Computed values

NbW6Mo5 (space group No. 71), (001)-oriented surface, 6.7 Å film by r2SCAN meta-GGA -> density of states within about 0.2 eV of the Fermi level 0.904 states/eV per atom
USbTe (space group No. 129), (100)-oriented surface, 6.4 Å film by HSE03 (remark: doubtful: this k-mesh is coarse for a metal) -> work function 4.31 eV
IrNi6Cu (space group No. 123), Fe substitutional on Ni (next to 4 Ir and 8 Ni), 1 in 24 by GGA-PBEsol -> substitution energy -0.19 eV
Mn2ZnC (space group P63/mmc), (10-10) surface, 4.9 Å film by r2SCAN meta-GGA -> calculated band gap 0.00 eV